First-principles data

We ran r²SCAN+U on Mn1 O6 Sb2 Si1 in No. 2 and found that its magnetic moment is 0.00 Bohr magnetons per atom.

When a neutral Co-site vacancy (V_Co) in Co4 Mn2 Sb3 Ti1 in No. 119 (μ_Co at the Co-rich limit) is calculated with r2SCAN, the ΔEf is 0.13 eV.

We ran r²SCAN+rVV10 on Cl6 Li2 Zr1 in No. 136 and found that its formation energy is -2.15 eV atom⁻¹.

When the (101) surface of Ga1 La1 Te2 in No. 11 is calculated with r²SCAN+rVV10, the E_surf is 0.60 J m⁻².

When Al4 Bi1 F30 In4 Li1 in No. 2 is calculated with r²SCAN+rVV10, the bulk modulus K is 38 GPa.

We ran HSE06 on F6 Lu1 Tl1 in No. 148 and found that its calculated band gap is 5.79 eV.

When Hf1 N4 Sc1 Ti2 in No. 186 is calculated with r2SCAN, the magnetic moment is 0.00 Bohr magnetons per atom.

We ran r2SCAN on As2 Cs3 Sc1 in No. 72 and found that its modulus of rigidity (G) is 8 GPa and its E is 21 GPa.

We ran r²SCAN+U on Mn1 O14 Ti1 V4 in No. 148 and found that its density is 3.03 g/cm³.

When SrB5C2N2H3 in No. 7 is calculated with HSE06, the formation energy is -0.62 eV atom⁻¹.

When the (121) surface of Fe1 Ir4 in No. 87 is calculated with RPBE, the RPBE adsorption energy of H is -0.41 eV, the RPBE adsorption energy of O is 0.53 eV and the RPBE adsorption energy difference E_ads(H) − E_ads(O) is -0.95 eV.

When Ac1 Bi12 O36 Sc11 in No. 1 is calculated with r²SCANh, the formation energy is -2.53 eV atom⁻¹.

When Na incorporated on the Mg sublattice (Na_Mg) in Cs2 Mg3 Te4 in No. 72 is calculated with the study of a defect (r²SCAN+rVV10, against HSE06's band edges, with one trapped carrier's self-interaction removed), the E_f(defect) at EF = (EV + EC)/2 for the most favorable chemical potentials is -0.15 eV.

We ran r2SCAN on Hf4 K1 N9 Ta2 in No. 2 and found that its formation energy is -1.54 eV atom⁻¹.

When Mo1 O3 Sc1 in No. 2 is calculated with HSE06, the formation energy is -2.65 eV atom⁻¹.

We ran r²SCAN+rVV10 on Ag1 Al1 Be1 Mg1 Te4 in No. 156 and found that its magnetic moment is 0.00 Bohr magnetons per atom.

We ran r²SCAN+rVV10 on the (01-13) surface of MoB4 in P-3m1 and found that its WF is 5.78 eV.

We ran r2SCAN on interstitial He in Ti9Si2C6 in P-31m and found that its net cell magnetic moment change ΔM for one added He atom is 0.00 μ_B.

We ran r²SCAN+rVV10 on Cl8 K1 Nb3 in No. 156 and found that its maximum on-site magnetic moment is 0.43 μ_B, its magnetization is 0.00 T and its ferromagnetic stabilization energy relative to the lowest competing magnetic order is -11 meV per magnetic atom.

We ran the study of a defect (r²SCAN, against HSE06's band edges) on B incorporated on the Ge sublattice (B_Ge) in Ba1 Ge1 N2 in No. 64 and found that its E_f(defect) at EF = (EV + EC)/2 for the most favorable chemical potentials is 1.94 eV.

We ran r²SCAN+rVV10 on Ba1 La3 S4 in No. 194 and found that its density is 5.30 g/cm³, its decomposition energy (negative if stable) is 26 meV atom⁻¹, its cohesive energy per atom is 5.84 eV atom⁻¹ and its density of states at the Fermi level is 0.48 per eV per atom.

We ran r2SCAN on Au2 C2 Si1 Ti4 in No. 194 and found that its density is 8.48 g/cm³, its decomposition energy (negative if stable) is 34 meV atom⁻¹, its cohesive energy per atom is 5.80 eV atom⁻¹ and its density of states at the Fermi level is 0.40 per eV per atom.

We ran RPBE on the (0001) surface of Pt3 Zr1 in No. 194 and found that its RPBE adsorption energy of O is 0.40 eV, its CO adsorption energy (RPBE) is -1.18 eV and its E_ads(O) − E_ads(CO) (RPBE) is 1.58 eV.

We ran r²SCAN+rVV10 on Cs2 Ga1 In1 S3 Te1 in No. 8 and found that its formation energy is -1.11 eV atom⁻¹.

We ran r2SCAN on the (10-12) surface of Ba1 Pd1 in No. 194 and found that its E_surf is 0.62 J m⁻².

When CaRh5P3 in P4/nmm is calculated with r2SCAN, the calculated band gap is 0.00 eV.

When As1 Bi3 O6 in No. 2 is calculated with r2SCAN, the formation energy is -1.29 eV atom⁻¹.

We ran HSE06+D3 on F3 Pb1 in No. 11 and found that its V/N is 14.1 A^3/atom.

We ran r2SCAN on H in an interstitial position (H_i) in Cu1 Pd1 Y3 in No. 146 and found that its net cell magnetic moment change ΔM for one added H atom is -0.03 μ_B.

When MgFe2O3 in C2/c (gap: HSE06, wavelength: 589, thickness: 500) is calculated with r²SCAN+U with independent particles and HSE06's gap, at long wavelengths, the zero-frequency IPA refractive index n(0) is 2.04 and the zero-frequency birefringence at the independent-particle level is 0.036. Measurements on MgFe2O3 (phase not stated) find a refractive index of 2.12 (at 589 nm).

When Se4 Sn1 Te8 Zn11 in No. 1 is calculated with r2SCAN, the formation energy is -0.58 eV atom⁻¹.

When ScRu2Ga in P4/mmm is calculated with r2SCAN, the V/N is 14.7 A^3/atom.